PBEsol run on Ga4AlPAs4 (Cm), +0.75% (001) biaxial strain finished: hole eff. mass (directional harmonic avg.) = 0.128 m_0, E_strain = 1.051 meV per atom, average in-plane stress (tensile positive) = 1.004 GPa
PBEsol+D3 run on Mg5ZnSe6 (Cmmm) finished: hole eff. mass (directional harmonic avg.) = 0.503 m_0
GLLB-SC run on ordered Hf0.75Zr0.25O2 (P-42m), under uniaxial strain of -1% in the [001] direction (remark: doubtful) finished: hole eff. mass (directional harmonic avg.) = 1.439 m_0
r2SCAN run on Y3AlO6 (R-3) (remark: doubtful) finished: hole eff. mass (directional harmonic avg.) = 2.117 m_0
PBE run on TiSiO4 (P2) (remark: doubtful) finished: hole eff. mass (directional harmonic avg.) = 2.333 m_0
AM05 run on NaLiTa2O6 (R3), -3% biaxial strain in (10-10), no Poisson relaxation finished: hole eff. mass (directional harmonic avg.) = 2.422 m_0
PBEsol run on Sc2InAlO6 (P-6m2) finished: hole eff. mass (directional harmonic avg.) = 1.280 m_0
PBEsol run on Ti2SiN4 (Cc) (remark: doubtful) finished: hole eff. mass (directional harmonic avg.) = 2.216 m_0
r2SCAN run on Sr2HfSnO6 (P4/mbm) (remark: doubtful) finished: hole eff. mass (directional harmonic avg.) = 2.127 m_0
PBEsol run on BaCaTi2O6 (Fm-3m) (remark: doubtful) finished: hole eff. mass (directional harmonic avg.) = 1.133 m_0
PBE+U run on KScTi2O6 (Amm2), at the lattice parameters of KScZr2O6 finished: hole eff. mass (directional harmonic avg.) = 1.832 m_0
LDA run on Na2MgSe2 (Ibam) (remark: doubtful) finished: hole eff. mass (directional harmonic avg.) = 0.523 m_0
PBE+D3(BJ) run on SnZnO2 (P4/nmm) finished: hole eff. mass (directional harmonic avg.) = 0.649 m_0
LDA run on ordered Cd0.5Zn0.5S (P6_3mc), -2% (10-10) biaxial strain finished: hole eff. mass (directional harmonic avg.) = 0.391 m_0, E_strain = 5.904 meV per atom, average in-plane stress (tensile positive) = -2.219 GPa
r2SCAN run on GaAl2N3 (P6_3mc) finished: hole eff. mass (directional harmonic avg.) = 0.795 m_0
r2SCAN+rVV10 run on Mg2Ti3O8 (P6_3mc) (remark: doubtful) finished: hole eff. mass (directional harmonic avg.) = 3.944 m_0
LDA run on PbZrO3 (Amm2) finished: hole eff. mass (directional harmonic avg.) = 0.543 m_0
PBE run on SnGe6SeTe6 (Cm), +3% uniaxial strain along [100] finished: hole eff. mass (directional harmonic avg.) = 0.216 m_0
PBE run on Li8SnO6 (R-3) (remark: doubtful) finished: hole eff. mass (directional harmonic avg.) = 1.306 m_0
PBE run on SrPbTi2O6 (P4/mmm), -1.2% (001) biaxial strain (remark: doubtful) finished: hole eff. mass (directional harmonic avg.) = 1.413 m_0
PBEsol run on Cu3AgCl4 (P-43m) finished: hole eff. mass (directional harmonic avg.) = 0.659 m_0, Voigt–Reuss–Hill shear modulus = 5.39 GPa, Hill Young's modulus EH = 15.66 GPa, single-crystal elastic constant C11 = 62.16 GPa, single-crystal elastic constant C12 = 52.89 GPa
PBE+D3(BJ) run on ordered Mo0.75W0.25S2 (Pmm2), +1.6% biaxial strain in (010), no Poisson relaxation finished: hole eff. mass (directional harmonic avg.) = 0.657 m_0, E_strain = 7.379 meV per atom, average in-plane stress (tensile positive) = 4.375 GPa
PBEsol+D3 run on KO3Br (R3m), -1% (0001) biaxial strain (remark: doubtful: it relaxed to a cell whose proportions differ from the given one's by over 8%) finished: hole eff. mass (directional harmonic avg.) = 1.075 m_0, E_strain = 0.634 meV per atom, average in-plane stress (tensile positive) = -0.662 GPa
r2SCAN+rVV10 run on CaSrTi2O6 (Pmm2), at the lattice parameters of CaSrHf2O6 (remark: doubtful) finished: hole eff. mass (directional harmonic avg.) = 1.799 m_0
PBE run on Ga6AlInP8 (Pm), under uniaxial strain of -1.6% in the [010] direction finished: hole eff. mass (directional harmonic avg.) = 0.234 m_0, E_strain = 2.251 meV per atom, σ (uniaxial, tension positive) = -2.020 GPa
PBE run on Ba2SbTaS6 (R-3) (remark: doubtful) finished: hole eff. mass (directional harmonic avg.) = 0.223 m_0
PBEsol run on NaAuBr2 (R-3m) finished: hole eff. mass (directional harmonic avg.) = 0.899 m_0
PBEsol run on wurtzite MgSe (P6_3mc), shear strain of +3.6% between the [0001] and [11-20] directions finished: hole eff. mass (directional harmonic avg.) = 0.524 m_0, E_strain = 1.449 meV per atom, shear stress component = 0.494 GPa
PBE run on Ta2O5 (I4/mmm) (remark: doubtful) finished: hole eff. mass (directional harmonic avg.) = 1.542 m_0
LDA run on Sc8AlInN10 (P2/m) (remark: doubtful: the gap is so narrow that the bands may be inverted) finished: hole eff. mass (directional harmonic avg.) = 0.700 m_0
PBE run on CsBa2AsBr2 (P-6m2) (remark: doubtful) finished: hole eff. mass (directional harmonic avg.) = 1.494 m_0
rev-vdW-DF2 run on galena (PbS) (Fm-3m), under uniaxial strain of +2.4% in the [001] direction finished: hole eff. mass (directional harmonic avg.) = 0.142 m_0 [experiment: unstrained PbS (Fm-3m): hole mass 0.1 m_e (approximate)]